First-principles data

crystal & space group & case & theory & remark & result \\
\hline
Sr4GdSn11O16 & P1 & - & r2SCAN & - & largest atomic moment 6.83 μB; magnetisation 0.00 T; lead of parallel spins over the best other order -2 meV per magnetic atom \\
Ag2BiNbO6 & R3 & - & r2SCAN & - & formation energy -1.33 eV per atom \\
Sc2Fe2RuAl & Cmcm & (130) surface & r2SCAN & - & surface energy 2.02 J/m² \\
ThCoNiH2 & P63/mmc & - & r2SCAN & - & largest atomic moment 1.03 μB; magnetisation 0.00 T; size of the spin polarisation at Fermi level 0.00 %; lead of parallel spins over the best other order -26 meV per magnetic atom \\
Cu12Ga5Al7S24 & P1 & gap: HSE06, wavelength: 589, thickness: 500 & r2SCAN with independent particles and HSE06's gap, where absorption reaches 1 per μm & - & photon energy at which absorption reaches 1 per μm 2.88 eV \\
K2PdTe2 & Immm & - & r2SCAN+rVV10 & - & density 4.57 g/cm³; energy above competing phases -33 meV/atom; cohesive energy 3.18 eV/atom \\
AgAuSe & C2/m & - & r2SCAN & - & volume 22.2 Å³ per atom \\
HfMnHg2 & P4/nmm & - & r2SCAN & - & formation energy -0.02 eV per atom \\
TiAl12 & R-3 & (0001) surface plane & RPBE & - & adsorption energy of N by RPBE -1.08 eV \\
Cs2LaNdSe4 & P2/m & - & r2SCAN+rVV10 & 4f moments left out & magnetic moment 0.00 μB per atom \\
Ta2WS6 & C2/m & - & r2SCAN & - & formation energy -1.02 eV per atom \\
BiTa6O10(AsO4)5 & P-4 & - & G0W0@r2SCAN & - & computed band gap by G0W0 3.46 eV \\
Mo2Te3Se & Cmce & elements: metals & r2SCAN+rVV10 & - & energy of the cheapest swap of two unlike atoms 6.22 eV \\
Sn31MoSe32 & Cm & - & r2SCAN+rVV10 & - & shear modulus 19 GPa; Young's modulus 47 GPa \\
YFe4Pt2 & P42/mnm & - & r2SCAN & - & magnetic moment 1.74 μB per atom \\
K2Zn2Ga7P9 & Imm2 & - & HSE06 & - & computed band gap 1.62 eV \\